{"compound": "(101) surface of α-cristobalite SiO₂ with 4.9 Q³ silanols/nm²", "system": "gain peak (mostly the C-H stretch of CH bonded to two C) in the infrared difference spectrum (after less before, reacting groups only, field normal to the surface, 20 cm-1 line width) of the step O-H* + SiPh(OMe)3 → O-SiPh(OMe)2* + MeOH, supercell cross-section 1.6 nm²", "method": "r²SCAN+rVV10", "remark": "such values missed their lab check in r2SCAN+rVV10; the product may have lower forms", "harmonic frequency [cm-1]": 3173}
{"compound": "pristine Si(001)(2×1)", "system": "gain peak (mostly the Si-H stretch of SiH3 bonded to Sn) in the infrared difference spectrum (after less before, reacting groups only, field normal to the surface, 20 cm-1 line width) of the step SiH4(g) → SiH3* + H* (at the two atoms of one dimer (bare Si and bare Sn)), supercell cross-section 2.4 nm²", "method": "r²SCAN+rVV10", "remark": "the product may have lower forms", "harmonic frequency [cm-1]": 2221}
{"compound": "(0001)-oriented β-Si₃N₄ with 6.0 NH₂ and 6.0 NH surface species per nm²", "system": "band of the rock of CH3 bonded to N (the 4th highest in wavenumber of 4 such; one mode per cell) at the reacting site after the step N-H* + SiMe2(NMe2)2 → N-SiMe2(NMe2)* + HNMe2, supercell cross-section 1.5 nm²", "method": "DFT-PBEsol", "remark": "such values missed their lab check in r2SCAN+rVV10; the product may have lower forms", "harmonic frequency [cm-1]": 1038}
{"compound": "monoclinic hafnium oxide", "space_group": "#14", "system": "Ti dopant on a Hf site adjacent to the H interstitial, charge +1, C1 symmetry, local vibrational mode: the highest of 2, mainly a stretch of O-H", "method": "DFT (r2SCAN)", "harmonic vibrational frequency [cm-1]": 3581, "ω_harm (defect H → D) [cm-1]": 2602, "harmonic wavenumber after ¹⁶O → ¹⁸O isotopic substitution of one oxygen atom 0.97 Å from the defect's hydrogen [cm-1]": 3570}